Computed values

Formula; Space group; Case; Functional; Remark; Result
Bi3Mg4; #220; neutral vacancy on the Mg sublattice, 28 atoms per supercell; LDA; -; density of states within about 0.4 eV of the Fermi level 0.570 states/eV per atom
AuCu7Sn8; #164; neutral vacancy on the Sn sublattice (site 3 of 4), 48 atoms per supercell; PBEsol; -; density of states within about 0.4 eV of the Fermi level 0.343 states/eV per atom
GeMn3Ta2; #166; Ta-site Mo, 1 out of 8; PBEsol; -; "density of states within about 0.4 eV of the Fermi level 0.979 states/eV per atom; spin polarisation near the Fermi level 45.25 %; net spin moment of the cell 12.58 μB; largest spin moment on one atom 1.165 μB"
NiO10PdRa2Sr4; #12; -; N12; doubtful; density of states within about 0.4 eV of the Fermi level 0.761 states/eV per atom